Calculated properties

| compound | symmetry | case | functional | remark | result |
|---|---|---|---|---|---|
| Cu₃AgPd₂ | I4/mmm, no. 139 | I4/mmm configuration, 56% heteroatomic pairs | EAM (force field) | doubtful: it relaxed to a cell whose proportions differ from the given one's by over 8% | volume 14.0 Å³/atom |
| C₁₂H₁₂Br₂Cl₂AuN₂ | P1̄, no. 2 | - | r²SCAN+rVV10 | - | density of states within about 0.4 eV of the Fermi level 0.091 states/eV per atom |
| V₂NiS₄ | C2/m, no. 12 | - | GGA-PBEsol | - | elastic Debye temperature 518.1 K |
| FeRuBi₂O₆ | R3̄m, no. 166 | - | r2SCAN meta-GGA | - | volume 12.9 Å³/atom |